Calculated properties

MgCd₅S₂Te₄ (No. 156), antimony incorporated on the tellurium sublattice (Sb_Te) (site 3 of 4), 1 in 12 by DFT-r2SCAN => substitutional energy 1.71 eV
Fe₆Pd₈CoNi (No. 65) by DFT-PBEsol => net magnetic moment μ 1.45 Bohr magnetons per atom
ordered Na₀.₇₅Li₀.₂₅S (No. 21) by vdW-DF3-opt1 => formation energy per atom -0.89 eV atom⁻¹
IrPt3Sb8 (R-3), Bi substituting for Sb (next to 3 Pt and 1 Sb), 12.5% Bi by DFT-HSE06 (remark: doubtful) => density of states N(E) averaged over approximately E_F ± 0.4 eV 0.340 states/eV per atom
La₂Ir₅Ni₅ (No. 47), silver incorporated on the iridium sublattice (Ag_Ir) (next to 4 Ir and 4 Ni), 20% Ag by DFT-PBEsol => density of states N(E) averaged over approximately E_F ± 0.4 eV 1.044 states/eV per atom
Ta4Mo3Ir (Pmmm), Hf substituting for Ta (next to 4 Ir and 4 Mo), 6.25% Hf by r2SCAN+SOC => density of states N(E) averaged over approximately E_F ± 0.4 eV 0.523 states/eV per atom
IrRh₂Ni₂Al₅ (No. 160), (112̄0) slab, 6.2 Å film by DFT-r2SCAN => theoretical band gap 0.00 eV
huntite (CaMg₃C₄O₁₂), sulfur incorporated on the oxygen sublattice (S_O) (site 2 of 3), 1 in 24 by PBEsol+D3(BJ) (remark: doubtful: it includes the strain energy of another functional's geometry) => substitutional energy 4.14 eV
YNi₂Al₂ (No. 139), (100) slab, 4.0 Å film by DFT-PBEsol => density of states N(E) averaged over approximately E_F ± 0.2 eV 0.671 states/eV per atom
Mn₂AlSi (No. 123), gallium incorporated on the silicon sublattice (Ga_Si), 1 in 8 by DFT-HSE06 => density of states N(E) averaged over approximately E_F ± 0.4 eV 0.392 states/eV per atom, electron spin polarization in an energy window around E_F -44.93 %, total magnetic moment per cell 46.86 μ_B, highest spin moment of any atom 3.129 μ_B
AgCrP₂S₆ (No. 13), cadmium incorporated on the silver sublattice (Cd_Ag), 1 in 4 by HISS (remark: not the ground state) => theoretical ε(lowest unoccupied) − ε(highest occupied) 1.257 eV, total magnetic moment per cell 11 μ_B, highest spin moment of any atom 3.013 μ_B
NbVO5 (Pnma), Mn substituting for V, 1 in 4 by DFT-r2SCAN (remark: doubtful) => substitutional energy 4.05 eV
Sn₄PtS₃Se₇ (No. 8) by DFT-HSE06 (remark: doubtful: it includes the strain energy of another functional's geometry) => formation energy per atom -0.41 eV atom⁻¹
V3Mo (Cmcm), (010) surface, 4.2 Å film by DFT-r2SCAN => work function φ 4.54 eV
EuCd2Sb2 (P-3m1), (0001) surface, 14.9 Å film by MS-B86bl => net magnetic moment μ 1.40 Bohr magnetons per atom
MgHfIr₂ (No. 123), (110) slab, 11.4 Å film by DFT (LDA) (remark: doubtful: it includes the strain energy of another functional's geometry) => γ_surf 2.55 J m⁻²